amorphous indium zinc oxide with an atomic In:Zn ratio of 1:3, O atom (bonded to 2 In and 2 Zn at 1.95 to 2.27 Å), defect-free, quenched sample 6 / r²SCAN (remark: such values missed their lab check; a learned potential made the glass) / quadrupole coupling C_Q of ¹⁷O: 2.59 MHz / field-gradient asymmetry η: 0.67
amorphous gallium zinc oxide with an atomic Ga:Zn ratio of 2:1, O atom (bonded to 1 Ga and 2 Zn at 1.81 to 1.89 Å), defect-free, quenched sample 6 / HSE06 on r²SCAN geometries (remark: such values missed their lab check; a learned potential made the glass) / quadrupole coupling C_Q of ¹⁷O: 3.98 MHz